DFT results

formula, case, method, remark, result
CH2C(O)CHCHC(CC)CC_ads on ruthenium (10-11), -, optB88-vdW//rev-vdW-DF2, the same calculation in rev-vdW-DF2 missed its lab check, "formation energy (against CH4(g), H2O(g) and H2(g)) 9.29 eV"
Mo(CH3NCH2)(N(CH3)2)3 adsorbed on Mo(110) precovered with 24.0 B per nm², supercell area of 1.75 nm², r2SCAN+rVV10//rev-vdW-DF2, the same calculation in rev-vdW-DF2 missed its lab check on clean surfaces; the search may have missed a lower arrangement of the layer, "formation energy (against Mo(s), CH4(g), NH3(g) and H2(g)) 5.59 eV; change in adsorption energy from the clean surface (positive if weaker) 0.24 eV"
"fluorine-on-oxygen substitutional defect in InGaZnO4 (amorphous, low density, 5.53 g/cm³)", "site mean, EF set to the CBM, μ values = ½E(F2) and ½E(O2)", HSE06, "a learned potential made the glass; not checked against measurements; some of its traps are shallow in r2SCAN, and may ionise in a larger cell", formation energy (charge -1) 0.14 eV
CCHCHCCHCHCH2CO_ads on rhodium (211), -, RPBE//rev-vdW-DF2, the same calculation in rev-vdW-DF2 missed its lab check, "formation energy (against CH4(g), H2O(g) and H2(g)) 10.57 eV"